rosiaite (O₆PbSb₂)
functional: the study of doping limits (r²SCAN, against HSE06's band edges)
lowest Fermi level attainable by p-type doping, referenced to the VBM: 0.10 eV
n-type dopability limit below the conduction-band minimum (CBM): -0.30 eV

Ag₂GeHgS₂Se₂ (space group C2, No. 5)
functional: G0W0 with spin-orbit coupling
calculated VBM–CBM gap: 1.1 eV

LiMg7V15PO32 (space group P1)
functional: r²SCAN+U
atomic volume: 11 Å³/atom

CsInRu(CN)6 (space group F-43m)
functional: r²SCAN
D_calc: 2.71 g/cm3
crystal binding energy relative to isolated atoms: 5.66 eV atom⁻¹